Calculated properties

r2SCAN+rVV10 run on HF-adsorbed fluorinated m-HfO2(-111) (rearranged, with surface F, 3.1 HF/nm²), 1.31 nm² cell (remark: a rebuilt layer, which a real surface needn't reach; from a provisional projection) finished: average ICOHP of the H-O bonds for added H coordinated to 1 O = -9.08 eV, mean ICOBI per H–O bond, added H with 1 O neighbours = 0.72
r2SCAN+rVV10 run on initially bare hexagonal La2O3(0001) after adsorption of 0.8 HCl per nm², 1.20 nm² cell (remark: from a provisional projection) finished: average ICOHP of the H-O bonds for added H coordinated to 1 O = -9.30 eV, mean ICOBI per H–O bond, added H with 1 O neighbours = 0.79